First-principles data

Q: What does PBE0-D3(BJ)//ωB97X-D3(BJ) give for gaseous IrCp(PMe3) (name: (cyclopentadienyl)(trimethylphosphine)iridium) (remark: not checked against measurements)?
A: The vertical ionization energy is 5.96 eV, the adiabatic ionization potential is 5.72 eV, the VEA is 0.33 eV, the EA_adiab is 0.65 eV and the first VDE of the corresponding monoanion is 0.86 eV.

Q: What does PBE0-D3(BJ)//ωB97X-D3(BJ) give for gaseous Zr(NEtMe) (name: (ethylmethylamido)zirconium) (remark: not checked against measurements; a ground state's spin is unsure)?
A: The vertical ionization energy is 5.54 eV, the adiabatic ionization energy (AIE) including structural rearrangement of the cation is 5.39 eV, the VEA is 0.45 eV and the EA_adiab is 0.55 eV.

Q: What does r2SCAN-D4//ωB97X-D3(BJ) give for gaseous InCl3(OMe2) (name: trichloro(dimethyl ether)indium) (remark: not checked against measurements)?
A: The vertical ionization energy is 10.23 eV, the adiabatic ionization potential is 9.88 eV, the VEA is 0.28 eV, the EA_adiab is 1.64 eV and the first VDE of the corresponding monoanion is 2.74 eV.

Q: What does r2SCAN-D4//ωB97X-D3(BJ) give for gaseous Sb(SiH3) (name: (silyl)antimony) (remark: not checked against measurements)?
A: The vertical ionization energy is 8.51 eV, the adiabatic ionization potential is 8.39 eV, the VEA is 1.54 eV, the EA_adiab is 1.64 eV and the first VDE of the corresponding monoanion is 1.71 eV.